r²SCAN predicts that Na5SnP3 (P2_1/c) has a vibrational contribution to the free energy at 50 K of 31 meV/atom, a vibrational contribution to the free energy at 100 K of 27 meV/atom, a vibrational contribution to the free energy at 200 K of 8 meV/atom, a vibrational contribution to the free energy at 298 K of -22 meV/atom, a vibrational contribution to the free energy at 600 K of -157 meV/atom and a vibrational contribution to the free energy at 1000 K of -395 meV/atom.

r²SCAN gives Sc3BO6 (Cmc2_1) a vibrational contribution to the free energy at 50 K of 84 meV/atom, a vibrational contribution to the free energy at 100 K of 83 meV/atom, a vibrational contribution to the free energy at 200 K of 78 meV/atom, a vibrational contribution to the free energy at 298 K of 67 meV/atom, a vibrational contribution to the free energy at 600 K of 0.0 meV/atom and a vibrational contribution to the free energy at 1000 K of -141 meV/atom.

r2SCAN+U gives CaMnGeO4 (Pnma) a vibrational contribution to the free energy at 50 K of 64 meV/atom, a vibrational contribution to the free energy at 100 K of 63 meV/atom, a vibrational contribution to the free energy at 200 K of 54 meV/atom, a vibrational contribution to the free energy at 298 K of 37 meV/atom, a vibrational contribution to the free energy at 600 K of -52 meV/atom and a vibrational contribution to the free energy at 1000 K of -225 meV/atom.

r²SCAN predicts that TbNiIn (P-62m) has a vibrational contribution to the free energy at 50 K of 21 meV/atom, a vibrational contribution to the free energy at 100 K of 15 meV/atom, a vibrational contribution to the free energy at 200 K of -11 meV/atom, a vibrational contribution to the free energy at 298 K of -49 meV/atom, a vibrational contribution to the free energy at 600 K of -209 meV/atom and a vibrational contribution to the free energy at 1000 K of -480 meV/atom.

r2SCAN+rVV10 predicts that BaSr2CaSe4 (P2/m) has a vibrational contribution to the free energy at 50 K of 21 meV/atom, a vibrational contribution to the free energy at 100 K of 16 meV/atom, a vibrational contribution to the free energy at 200 K of -9 meV/atom, a vibrational contribution to the free energy at 298 K of -46 meV/atom, a vibrational contribution to the free energy at 600 K of -203 meV/atom and a vibrational contribution to the free energy at 1000 K of -470 meV/atom.

r2SCAN+rVV10 predicts that Ag3NbTe2Se2 (Cmm2) has a vibrational contribution to the free energy at 50 K of 22 meV/atom, a vibrational contribution to the free energy at 100 K of 15 meV/atom, a vibrational contribution to the free energy at 200 K of -13 meV/atom, a vibrational contribution to the free energy at 298 K of -52 meV/atom, a vibrational contribution to the free energy at 600 K of -215 meV/atom and a vibrational contribution to the free energy at 1000 K of -491 meV/atom.

r²SCAN predicts that Na3B20 (Cmmm) has a vibrational contribution to the free energy at 50 K of 113 meV/atom, a vibrational contribution to the free energy at 100 K of 113 meV/atom, a vibrational contribution to the free energy at 200 K of 109 meV/atom, a vibrational contribution to the free energy at 298 K of 101 meV/atom, a vibrational contribution to the free energy at 600 K of 49 meV/atom and a vibrational contribution to the free energy at 1000 K of -69 meV/atom.

r2SCAN+U gives CaCoF6 (R-3) a vibrational contribution to the free energy at 50 K of 57 meV/atom, a vibrational contribution to the free energy at 100 K of 55 meV/atom, a vibrational contribution to the free energy at 200 K of 43 meV/atom, a vibrational contribution to the free energy at 298 K of 22 meV/atom, a vibrational contribution to the free energy at 600 K of -78 meV/atom and a vibrational contribution to the free energy at 1000 K of -267 meV/atom.

r2SCAN+rVV10 predicts that RbLuSe2 (R-3m) has a vibrational contribution to the free energy at 50 K of 20 meV/atom, a vibrational contribution to the free energy at 100 K of 14 meV/atom, a vibrational contribution to the free energy at 200 K of -12 meV/atom, a vibrational contribution to the free energy at 298 K of -51 meV/atom, a vibrational contribution to the free energy at 600 K of -212 meV/atom and a vibrational contribution to the free energy at 1000 K of -486 meV/atom.

r²SCAN predicts that Er3CrS6 (Pnnm) has a vibrational contribution to the free energy at 50 K of 38 meV/atom, a vibrational contribution to the free energy at 100 K of 35 meV/atom, a vibrational contribution to the free energy at 200 K of 20 meV/atom, a vibrational contribution to the free energy at 298 K of -6 meV/atom, a vibrational contribution to the free energy at 600 K of -126 meV/atom and a vibrational contribution to the free energy at 1000 K of -343 meV/atom.

r2SCAN+rVV10 gives AgZnGaSe3 (Cm) a vibrational contribution to the free energy at 50 K of 26 meV/atom, a vibrational contribution to the free energy at 100 K of 20 meV/atom, a vibrational contribution to the free energy at 200 K of -5 meV/atom, a vibrational contribution to the free energy at 298 K of -40 meV/atom, a vibrational contribution to the free energy at 600 K of -192 meV/atom and a vibrational contribution to the free energy at 1000 K of -454 meV/atom.

r²SCAN predicts that NbO2 (C2) has a vibrational contribution to the free energy at 50 K of 67 meV/atom, a vibrational contribution to the free energy at 100 K of 65 meV/atom, a vibrational contribution to the free energy at 200 K of 57 meV/atom, a vibrational contribution to the free energy at 298 K of 40 meV/atom, a vibrational contribution to the free energy at 600 K of -45 meV/atom and a vibrational contribution to the free energy at 1000 K of -213 meV/atom.

r2SCAN+rVV10 predicts that Sr2P2Se6 (P2_1/c) has a vibrational contribution to the free energy at 50 K of 32 meV/atom, a vibrational contribution to the free energy at 100 K of 27 meV/atom, a vibrational contribution to the free energy at 200 K of 4 meV/atom, a vibrational contribution to the free energy at 298 K of -28 meV/atom, a vibrational contribution to the free energy at 600 K of -171 meV/atom and a vibrational contribution to the free energy at 1000 K of -419 meV/atom.

r²SCAN gives Ba3Hf2O5S2 (I4/mmm) a vibrational contribution to the free energy at 50 K of 44 meV/atom, a vibrational contribution to the free energy at 100 K of 41 meV/atom, a vibrational contribution to the free energy at 200 K of 26 meV/atom, a vibrational contribution to the free energy at 298 K of 1 meV/atom, a vibrational contribution to the free energy at 600 K of -115 meV/atom and a vibrational contribution to the free energy at 1000 K of -327 meV/atom.

r²SCAN predicts that Ti3Si2 (P4/mbm) has a vibrational contribution to the free energy at 50 K of 51 meV/atom, a vibrational contribution to the free energy at 100 K of 50 meV/atom, a vibrational contribution to the free energy at 200 K of 42 meV/atom, a vibrational contribution to the free energy at 298 K of 24 meV/atom, a vibrational contribution to the free energy at 600 K of -70 meV/atom and a vibrational contribution to the free energy at 1000 K of -252 meV/atom.

r2SCAN+U gives BiCrSnO6 (P42nm) a vibrational contribution to the free energy at 50 K of 69 meV/atom, a vibrational contribution to the free energy at 100 K of 68 meV/atom, a vibrational contribution to the free energy at 200 K of 60 meV/atom, a vibrational contribution to the free energy at 298 K of 45 meV/atom, a vibrational contribution to the free energy at 600 K of -37 meV/atom and a vibrational contribution to the free energy at 1000 K of -200 meV/atom.

r²SCAN gives Ca2HfS4 (Cmmm) a vibrational contribution to the free energy at 50 K of 38 meV/atom, a vibrational contribution to the free energy at 100 K of 35 meV/atom, a vibrational contribution to the free energy at 200 K of 20 meV/atom, a vibrational contribution to the free energy at 298 K of -5 meV/atom, a vibrational contribution to the free energy at 600 K of -124 meV/atom and a vibrational contribution to the free energy at 1000 K of -341 meV/atom.

r2SCAN+rVV10 gives Ba2ZrSe2S2 (I4/mmm) a vibrational contribution to the free energy at 50 K of 25 meV/atom, a vibrational contribution to the free energy at 100 K of 19 meV/atom, a vibrational contribution to the free energy at 200 K of -7 meV/atom, a vibrational contribution to the free energy at 298 K of -44 meV/atom, a vibrational contribution to the free energy at 600 K of -200 meV/atom and a vibrational contribution to the free energy at 1000 K of -466 meV/atom.

r2SCAN+U gives Rb2NaCoF6 (Immm) a vibrational contribution to the free energy at 50 K of 40 meV/atom, a vibrational contribution to the free energy at 100 K of 37 meV/atom, a vibrational contribution to the free energy at 200 K of 21 meV/atom, a vibrational contribution to the free energy at 298 K of -6 meV/atom, a vibrational contribution to the free energy at 600 K of -127 meV/atom and a vibrational contribution to the free energy at 1000 K of -346 meV/atom.

r2SCAN+rVV10 predicts that Bi3SbS6 (P2_1/m) has a vibrational contribution to the free energy at 50 K of 27 meV/atom, a vibrational contribution to the free energy at 100 K of 21 meV/atom, a vibrational contribution to the free energy at 200 K of -2 meV/atom, a vibrational contribution to the free energy at 298 K of -37 meV/atom, a vibrational contribution to the free energy at 600 K of -187 meV/atom and a vibrational contribution to the free energy at 1000 K of -444 meV/atom.

r²SCAN gives Ca2Pd3Ge (R-3m) a vibrational contribution to the free energy at 50 K of 25 meV/atom, a vibrational contribution to the free energy at 100 K of 21 meV/atom, a vibrational contribution to the free energy at 200 K of -2 meV/atom, a vibrational contribution to the free energy at 298 K of -35 meV/atom, a vibrational contribution to the free energy at 600 K of -182 meV/atom and a vibrational contribution to the free energy at 1000 K of -436 meV/atom.

r²SCAN gives NbNiSi (Pnma) a vibrational contribution to the free energy at 50 K of 46 meV/atom, a vibrational contribution to the free energy at 100 K of 45 meV/atom, a vibrational contribution to the free energy at 200 K of 33 meV/atom, a vibrational contribution to the free energy at 298 K of 12 meV/atom, a vibrational contribution to the free energy at 600 K of -92 meV/atom and a vibrational contribution to the free energy at 1000 K of -288 meV/atom.

r²SCAN gives Sm2SCl4 (C2/c) a vibrational contribution to the free energy at 50 K of 29 meV/atom, a vibrational contribution to the free energy at 100 K of 25 meV/atom, a vibrational contribution to the free energy at 200 K of 4 meV/atom, a vibrational contribution to the free energy at 298 K of -27 meV/atom, a vibrational contribution to the free energy at 600 K of -167 meV/atom and a vibrational contribution to the free energy at 1000 K of -412 meV/atom.

r²SCAN gives LaTa(PO4)2(SO4) (Cc) a vibrational contribution to the free energy at 50 K of 90 meV/atom, a vibrational contribution to the free energy at 100 K of 88 meV/atom, a vibrational contribution to the free energy at 200 K of 78 meV/atom, a vibrational contribution to the free energy at 298 K of 62 meV/atom, a vibrational contribution to the free energy at 600 K of -19 meV/atom and a vibrational contribution to the free energy at 1000 K of -178 meV/atom.

r²SCAN predicts that Mn5B6 (Cmmm) has a vibrational contribution to the free energy at 50 K of 83 meV/atom, a vibrational contribution to the free energy at 100 K of 83 meV/atom, a vibrational contribution to the free energy at 200 K of 78 meV/atom, a vibrational contribution to the free energy at 298 K of 67 meV/atom, a vibrational contribution to the free energy at 600 K of 2 meV/atom and a vibrational contribution to the free energy at 1000 K of -139 meV/atom.

r2SCAN+U gives SrMn4O8 (C2/m) a vibrational contribution to the free energy at 50 K of 72 meV/atom, a vibrational contribution to the free energy at 100 K of 71 meV/atom, a vibrational contribution to the free energy at 200 K of 64 meV/atom, a vibrational contribution to the free energy at 298 K of 50 meV/atom, a vibrational contribution to the free energy at 600 K of -27 meV/atom and a vibrational contribution to the free energy at 1000 K of -185 meV/atom.

r2SCAN+rVV10 gives InS (P6_3/mmc) a vibrational contribution to the free energy at 50 K of 33 meV/atom, a vibrational contribution to the free energy at 100 K of 28 meV/atom, a vibrational contribution to the free energy at 200 K of 8 meV/atom, a vibrational contribution to the free energy at 298 K of -23 meV/atom, a vibrational contribution to the free energy at 600 K of -159 meV/atom and a vibrational contribution to the free energy at 1000 K of -399 meV/atom.

r²SCAN gives NdPS (Pnma) a vibrational contribution to the free energy at 50 K of 38 meV/atom, a vibrational contribution to the free energy at 100 K of 36 meV/atom, a vibrational contribution to the free energy at 200 K of 20 meV/atom, a vibrational contribution to the free energy at 298 K of -5 meV/atom, a vibrational contribution to the free energy at 600 K of -125 meV/atom and a vibrational contribution to the free energy at 1000 K of -342 meV/atom.

r²SCAN predicts that Cu2Ga2SeS3 (C2) has a vibrational contribution to the free energy at 50 K of 37 meV/atom, a vibrational contribution to the free energy at 100 K of 33 meV/atom, a vibrational contribution to the free energy at 200 K of 16 meV/atom, a vibrational contribution to the free energy at 298 K of -11 meV/atom, a vibrational contribution to the free energy at 600 K of -137 meV/atom and a vibrational contribution to the free energy at 1000 K of -362 meV/atom.

r²SCAN predicts that BaSb2O6 (P-31m) has a vibrational contribution to the free energy at 50 K of 68 meV/atom, a vibrational contribution to the free energy at 100 K of 66 meV/atom, a vibrational contribution to the free energy at 200 K of 56 meV/atom, a vibrational contribution to the free energy at 298 K of 38 meV/atom, a vibrational contribution to the free energy at 600 K of -51 meV/atom and a vibrational contribution to the free energy at 1000 K of -224 meV/atom.

r2SCAN+rVV10 predicts that AsF5 (P6_3/mmc) has a vibrational contribution to the free energy at 50 K of 62 meV/atom, a vibrational contribution to the free energy at 100 K of 57 meV/atom, a vibrational contribution to the free energy at 200 K of 39 meV/atom, a vibrational contribution to the free energy at 298 K of 14 meV/atom, a vibrational contribution to the free energy at 600 K of -100 meV/atom and a vibrational contribution to the free energy at 1000 K of -307 meV/atom.

r²SCAN gives EuSn (Cmcm) a vibrational contribution to the free energy at 50 K of 15 meV/atom, a vibrational contribution to the free energy at 100 K of 6 meV/atom, a vibrational contribution to the free energy at 200 K of -26 meV/atom, a vibrational contribution to the free energy at 298 K of -70 meV/atom, a vibrational contribution to the free energy at 600 K of -250 meV/atom and a vibrational contribution to the free energy at 1000 K of -550 meV/atom.